When a surface Zr atom (bonded to 6 O, and to Cl of the adsorbate; 1.3 Å below the adsorbate-free surface's top heavy atom; one of 3 alike) beside reacted SiMe2Cl2 (split into C2H6ClSi (on O and Zr) and Cl (on Zr)) on clean monoclinic ZrO2(-111) surface (adsorption density 0.75 nm⁻²) is calculated with HSE06 ΔSCF on r²SCAN+rVV10 geometries (remark: its lab check passed, but had no case like this; its calibration, in a metal, may not carry over; other products may be lower; less sure for a transition metal in a compound), the core-level Zr 3d5/2 binding energy (from the vacuum level of the adsorbate-free surface, calibrated to one measured line) is 186.85 eV.
When a Zr atom (bonded to 4 Cl, and to 2 N of the surface) of intact adsorbed ZrCl4 on (NH2 + H)/AlN(10-10) (one Al-NH2 bond per top Al, one N-H bond per top N) (adsorption density 1.08 nm⁻²) is calculated with r²SCAN ΔSCF on r²SCAN+rVV10 geometries (remark: its lab check passed, but had no case like this; its calibration, in a metal, may not carry over; less sure for a transition metal in a compound), the core-level Zr 3d5/2 binding energy (from the vacuum level of the adsorbate-free surface, calibrated to one measured line) is 186.20 eV.
We ran r²SCAN ΔSCF on r²SCAN+rVV10 geometries on a Zr atom (in C8H26N4Zr; bonded to 4 N, and to 2 O of the surface) of reacted Zr(NMe2)4 (turned into C8H26N4Zr (with H2 from the slab, on O)) on (001)-oriented anatase TiO2 after surface hydroxylation (4.7 × 10¹⁴ terminal OH groups/cm²) (adsorption density 0.78 nm⁻²) (remark: its lab check passed, but had no case like this; the real surface's full reconstruction is left out; its calibration, in a metal, may not carry over; other products may be lower; less sure for a transition metal in a compound) and found that its core-level Zr 3d5/2 binding energy (from the vacuum level of the adsorbate-free surface, calibrated to one measured line) is 186.58 eV.
We ran PBEsol ΔSCF on r²SCAN+rVV10 geometries on a Zr atom (bonded to 4 Cl, and to O and F of the surface) of intact adsorbed ZrCl4 on fluorinated monoclinic HfO2(001), with 7.6 bridging F per nm² (coverage 0.95 per nm²) (remark: its lab check passed, but had no case like this; one of several forms of this termination; the surface is metastable, as it has a lower form; its calibration, in a metal, may not carry over; less sure for a transition metal in a compound) and found that its core-level Zr 3d5/2 binding energy (from the vacuum level of the adsorbate-free surface, calibrated to one measured line) is 187.79 eV.